Simulation summary

[HSE06+SOC] GaGeS in R-3m: intrinsic charge-carrier density (n_i, 300 K) = 1.4e+13 cm⁻³
[r2SCAN+SOC] YCuOS in P4/nmm: intrinsic charge-carrier density (n_i, 900 K) = 6.6e+14 cm⁻³
[HSE06+SOC] WMo2Se6 in P3m1: intrinsic charge-carrier density (n_i, 600 K) = 3.2e+14 cm⁻³
[HSE06+SOC] Sr5Mo2N7 in P-1: intrinsic charge-carrier density (n_i, 900 K) = 1.5e+15 cm⁻³
[HSE06+SOC] Ba2P7Cl in P21/m: intrinsic charge-carrier density (n_i, 900 K) = 4e+14 cm⁻³
[r2SCAN+SOC] Ba8In8O19 in Cm (remark: The holes are so heavy that they may hop rather than move in bands, which the calculation assumes): intrinsic charge-carrier density (n_i, 900 K) = 2e+15 cm⁻³
[r2SCAN+SOC] Ga2AlSb3 in I-4m2 (remark: The undoped crystal's own electrons and holes change the coefficient by 10 μV/K or more up to 10¹⁹ per cm³ at 900 K, and the second set's often at heavier doping and lower temperature too. Those values hang on the gap, and on giving electrons and holes the same relaxation time. r2SCAN usually makes a gap too narrow. HSE06 gives these bands a gap of 0.96 eV): intrinsic charge-carrier density (n_i, 300 K) = 1e+13 cm⁻³
[HSE06+SOC] Pb2O3 in Cmcm: intrinsic charge-carrier density (n_i, 900 K) = 1.4e+15 cm⁻³